| Compound | Symmetry | System | Functional | Remark | Largest shift of a host atom [Å] |
|---|---|---|---|---|---|
| triclinic SSe7Sn3Zr | #1 | neutral interstitial Sn, 24-atom supercell | r²SCAN+D3(BJ) | - | 0.463 |
| rhombohedral CuFeO3 | #148 | neutral interstitial Fe, 40-atom supercell | DFT-r2SCAN | not the ground state | 0.413 |
| triclinic Ba8Ga2Zn | #2 | neutral interstitial H, 33-atom supercell | DFT-r2SCAN | - | 0.298 |
| tetragonal Ba2O9Ti5 | #123 | neutral interstitial H, 32-atom supercell | DFT-r2SCAN | - | 0.023 |
| hexagonal Ge5Sn | #186 | neutral interstitial Li, 48-atom supercell | DFT-r2SCAN | - | 0.055 |
| monoclinic CaF12Sb2 | #5 | neutral missing F atom (site 1 of 6), 45-atom supercell | rVV10 | - | 0.328 |
| BaMg2AgIn | I4mm | neutral O interstitial, 45-atom cell | DFT-r2SCAN | - | 0.145 |
| monoclinic HfS6Se2Sn3 | #6 | neutral interstitial Hf, 24-atom supercell | r²SCAN+D3(BJ) | - | 2.881 |
| Ba3Hf2VO9 | P-3m1 | neutral Hf interstitial, 30-atom cell | DFT-r2SCAN | - | 0.982 |
| triclinic AlGaHgS3Se | #1 | neutral interstitial H, 35-atom supercell | DFT-r2SCAN | - | 0.379 |
| monoclinic AgLa2Si | #11 | neutral interstitial Si, 32-atom supercell | DFT-r2SCAN | - | 2.571 |
| tetragonal La2S2ScTe2 | #139 | neutral interstitial N, 35-atom supercell | DFT-r2SCAN | - | 1.880 |